Computed values

optB86b-vdW gives Bi substituting for Sn (site 3 of 3) in TiSn3S4Se4 (space group Pm) (1 in 6) (remark: doubtful: it includes the strain energy of another functional's geometry) a substitution energy of 1.11 eV.
r²SCAN+D3(BJ)-ATM predicts that a neutral As-on-Zn antisite in La2CdZnAs2O2 (space group P-4m2) (32-atom cell) (remark: doubtful: the moment doesn't fit the electron count, so bands are partly filled on this k-mesh) has a net spin moment of the cell of 0.778 μB and a largest spin moment on one atom of 0.247 μB.
r²SCAN+D3(BJ) predicts that a sheet of InSbO3 (space group R-3) (1 layer) has a mean electron mass of 0.75 m_e.
DD-RSH-CAM gives YScGe2O7 (space group C2) a computed widest gap near the Fermi level of 7.865 eV and a computed gap between filled and empty levels of 7.865 eV.
BEEF-vdW predicts that palladium telluride (Pd2Te3) (space group R-3m) (remark: doubtful: it includes the strain energy of another functional's geometry) has an energy of formation of -0.26 eV/atom.
r²SCAN predicts that the Sr-Li-Mg-In compound Sr6LiMgIn4 (space group C2/m) has a density of states within about 0.4 eV of the Fermi level of 0.669 states/eV per atom and an energy of mixing from Sr3MgIn2 and Sr3LiIn2 in the Cmmm structure of -0.524 meV/atom.
Experiment gives SrAl4O7 (C2/c) an optical gap of 5.11 eV (powder, doped with 15% Dy3+, combustion synthesis, UV absorption). r²SCAN predicts that Sr-site Mo in strontium aluminum oxide (SrAl4O7) (space group C2/c) (1 in 4) has a computed widest gap near the Fermi level of 2.400 eV and a computed gap between filled and empty levels of 2.400 eV.
LDA gives a neutral Ge-on-Sc antisite defect (next to 6 Ga and 1 Ge) in scandium gallium germanide (Sc4Ga3Ge) (space group Pmm2) (32-atom cell) a density of states within about 0.4 eV of the Fermi level of 0.713 states/eV per atom.
r²SCAN predicts that the Ca-Mg-Pt-Al compound CaMgPt2Al2 (space group P-3m1) has a volume of 19.0 Å³/atom.
GGA-PBEsol predicts that the (001) facet of InNb4Te4Se4 (space group F-43m) (11.0 Å film) has a surface energy of 0.28 J/m2.
mTASK gives Sr-site La in strontium cobalt niobium oxide (Sr2CoNbO6) (space group Fm-3m) (1 in 8) a largest spin moment on one atom of 3.072 μB.
r²SCAN+rVV10 predicts that Cu-site Ni in La-Cu-Ga compound LaCu4Ga (space group F-43m) (1 in 16) has a substitution energy of 0.11 eV.
GGA-PBEsol predicts that Co-site Al in Co-Au-Sn compound CoAuSn6 (space group R-3) (1 in 4) (remark: doubtful) has a substitution energy of 0.63 eV.
HSE12s gives a sheet of GaAlS3 a computed widest gap near the Fermi level of 3.998 eV and a computed gap between filled and empty levels of 3.998 eV.
GGA-PBEsol predicts that a (110)-oriented film of Zr-Ta-Fe compound Zr2TaFe (about 9 Å thick, with Ru for the outermost Fe) has a mean distance to the nearest neighbour of 2.657 Å, a height between the outermost atoms of 6.811 Å and a distance from a replaced site to the nearest atom of the rest of the film of 2.579 Å.
LDA predicts that Zn2La2SiGe (space group C2/m) (remark: doubtful: it includes the strain energy of another functional's geometry) has an energy of formation of -0.67 eV/atom.